formula	symmetry	functional	result
Ca3Ti2Si4O14	C2/c	r2SCAN+U	volume per atom 11.9 Å³ per atom
SrMgGe2	Pnma	r²SCAN	interband contribution to ε2 at 0.5 eV 28; interband contribution to ε2 at 0.75 eV 23; interband contribution to ε2 at 1 eV 22; interband contribution to ε2 at 1.25 eV 15; interband contribution to ε2 at 1.5 eV 12; interband contribution to ε2 at 2 eV 13